Calculated properties

formula	space group	method	result
Cu6Si	R-3m	r2SCAN meta-GGA	interband imaginary permittivity ε″ at 3 eV 9.4; interband imaginary permittivity ε″ at 5 eV 6.9
CaAlC	R-3m	r2SCAN+rVV10	interband imaginary permittivity ε″ at 3 eV 4.7; interband imaginary permittivity ε″ at 5 eV 6.1
Mg4PdAg2In	R-3m	r2SCAN meta-GGA	interband imaginary permittivity ε″ at 3 eV 5.1; interband imaginary permittivity ε″ at 5 eV 2.5
Sr2Rh4Sn3As	P-4m2	r2SCAN meta-GGA	interband imaginary permittivity ε″ at 3 eV 7.8; interband imaginary permittivity ε″ at 5 eV 6.2
La3Pd12Sn	P4/mmm	r2SCAN meta-GGA	interband imaginary permittivity ε″ at 3 eV 17; interband imaginary permittivity ε″ at 5 eV 11
Ag5BiS5	C2/m	r2SCAN meta-GGA	interband imaginary permittivity ε″ at 0.5 eV 34; interband imaginary permittivity ε″ at 0.75 eV 14; interband imaginary permittivity ε″ at 1 eV 7.4; interband imaginary permittivity ε″ at 1.25 eV 4.3; interband imaginary permittivity ε″ at 1.5 eV 6.2; interband imaginary permittivity ε″ at 2 eV 4.3
Mg6Ga5Sn	Cmmm	r2SCAN meta-GGA	interband imaginary permittivity ε″ at 0.5 eV 30; interband imaginary permittivity ε″ at 0.75 eV 14; interband imaginary permittivity ε″ at 1 eV 47; interband imaginary permittivity ε″ at 1.25 eV 19; interband imaginary permittivity ε″ at 1.5 eV 9.3; interband imaginary permittivity ε″ at 2 eV 16
Cu3Ag	Pmma	r2SCAN meta-GGA	interband imaginary permittivity ε″ at 3 eV 6.0; interband imaginary permittivity ε″ at 5 eV 5.2